Simulation summary

Mo₂PtC (P3̄m1, #164), (101̄0) slab, d_slab = 5.0 Å by LDA (remark: doubtful: it includes the strain energy of another functional's geometry) → surface energy per unit area 2.57 J m-2
Rb₂NaHgF₆ (I4/m, #87) by PBEsol → average volume per atom 17.0 Å³ per atom
RhPtPd₆ (P4/mmm, #123), Ag-on-Pd substitution (AgPd) (next to 8 Pd, 2 Pt and 2 Rh), substituted fraction x = 1/24 by HSE06 → density of states N(E) averaged over approximately EF ± 0.4 eV 1.064 states/eV per atom
Co₂CuAl₄ (I4/mmm, #139) by MACE-MPA-0 (machine-learned potential) → min. optical phonon freq. at Γ (imag. as negative) 96.31 cm^-1
M-type LuTaO₄ (C2/c, #15) by HSE06 → calculated widest band gap in the vicinity of the Fermi level 5.743 eV, calculated E_gap (HOMO-LUMO) 5.743 eV
Na₂US₃ (C2/m, #12) by HISS → largest local magnetic moment (spin contribution) 1.943 Bohr magnetons
In₅Ga₂P₅As₂ (Imm2, #44), Te-on-As substitution (TeAs) (next to 4 In), substituted fraction x = 1/4 by HSE06 → substitution energy 1.11 eV
La₅Ru₃Al₂ (I2₁3, #199), neutral vacancy on the Al sublattice (VAl), supercell size: 40 atoms by r2SCAN+D3(BJ) → calculated E_gap (HOMO-LUMO) 0.000 eV
Hf₅Zr₃C₈ (P3m1, #156), W-on-Zr substitution (WZr) (site 2 of 3), substituted fraction x = 1/9 by HSE06 (remark: doubtful: it includes the strain energy of another functional's geometry) → substitution energy 2.27 eV
TaNi₃Al₂ (P4/mmm, #123) by PBEsol (remark: doubtful: the average over energy may be far from the value at the Fermi level itself, and can even change the other way) → density of states N(E) averaged over approximately EF ± 0.4 eV 0.656 states/eV per atom
Ge₂Si₅C (P3m1, #156), neutral C-on-Si antisite (CSi) (site 4 of 5), 32-atom supercell, elemental reference states by PET-OMAD-S (machine-learned potential) → formation energy 0.99 eV
V₃GeO₈ (Immm, #71) by r2SCAN → ρ 5.037 g/cm^3, mean nearest-neighbor separation 1.886 Å, lattice parameter a 5.927 Å, b lattice parameter 6.260 Å, lattice constant c 6.280 Å, average bond length from Ge to its 6 closest atoms 1.896 Å
CaYPt2 (Fm-3m), (110) surface, 12.1 Å film by r2SCAN → E_vac − EF 3.01 eV
Ge₃SiC (Cm, #8), (010) slab, d_slab = 5.5 Å by optB88-vdW → calculated Eg^dir 0.375 eV
Sc₄TiSb₅, thin (001)-oriented layer, ≈14-Å-thick layer, film plane {100} in the underlying cubic frame, outermost Sc exchanged for Zr by WC → E_vac − EF 3.82 eV
kagome-staircase Ni₃V₂O₈, Sb-on-Ni substitution (Sb_Ni) (site 1 of 2), substituted fraction x = 1/6 by r2SCAN (remark: doubtful) → substitution energy 2.54 eV
Ni₆ZnGa₈ (R3̄, #148) by PBEsol (remark: without LO-TO splitting) → highest phonon wavenumber at q = 0 (without LO–TO splitting) 279 cm^-1
1T-Ta₂CS₂ (P3̄m1, #164), 2D sheet, 1-layer-thick film by PET-OMAD-S (machine-learned potential) (remark: doubtful: it includes the strain energy of another functional's geometry) → E_form -1.02 eV/atom
Pd₄Si, thin (101)-oriented layer, thickness ≈ 9 Å, Au substituted for the outermost Pd by vdW-DF2 → E_vac − EF 5.24 eV
RhPt5In2 (Pbam), neutral Pt vacancy (site 3 of 3), 32-atom cell, from the pure elements by HSE06 (remark: doubtful: it includes the strain energy of another functional's geometry) → formation energy 1.53 eV
CoGeTe (Pbca, #61) by r2SCAN+rVV10 → average volume per atom 17.5 Å³ per atom
BaSr₂CaSb₂O (I4mm, #107) by r2SCAN → θD from the mean sound velocity 238.3 K
HgZn7S4Te4 (P3m1), As substituting for Te (site 4 of 4), 1 in 12 by MS-B86bl (remark: doubtful) → total spin magnetic moment of the cell 0.252 Bohr magnetons, largest local magnetic moment (spin contribution) 0.043 Bohr magnetons
GeSe, Al-on-Ge substitution (AlGe) in a sheet, 3.7% Al substitution by r2SCAN (remark: doubtful) → conduction band minimum below the vacuum level 3.44 eV
Ta₂Co (I4/mcm, #140), Nb-on-Ta substitution (NbTa), substituted fraction x = 1/16 by PBEsol → density of states N(E) averaged over approximately EF ± 0.4 eV 0.917 states/eV per atom
Sr₂PbSnO₆ (P2₁/c, #14), (010) slab, d_slab = 5.9 Å by r2SCAN+rVV10 → valence band maximum below the vacuum level 5.54 eV
PdPtGe (P4/nmm, #129) by PET-OMAD-S (machine-learned potential) → elastic stiffness coefficient c11 204.6 GPa, elastic stiffness coefficient c12 168.5 GPa, elastic stiffness coefficient c13 141.2 GPa, elastic stiffness coefficient c33 298.2 GPa, elastic stiffness coefficient c44 -17.19 GPa
TiVMo₆ (P4/mmm, #123), Zr-on-vanadium substitution (Zr_V), substituted fraction x = 1/4 by r2SCAN → lattice parameter a 4.444 Å, lattice constant c 6.285 Å, avg. dopant–NN distance (8 neighbors) 2.768 Å, atomic volume change ΔΩ/Ω0 1.513 %
CaZnSn (F4̄3m, #216), (110) slab, d_slab = 7.0 Å by HSE06 → calculated energy gap 0.41 eV
Co₂FeSi (Fm3̄m, #225), Pb-on-Si substitution (PbSi), substituted fraction x = 1/8 by PBEsol → substitution energy 3.61 eV
LiO₂Cl, Br-on-Cl substitution (BrCl) in a sheet, substituted fraction x = 1/8 by LDA (remark: doubtful) → valence band maximum below the vacuum level 4.67 eV
Sc2HfGa5 (I4mm) by HSE06 → density of states N(E) averaged over approximately EF ± 0.4 eV 0.342 states/eV per atom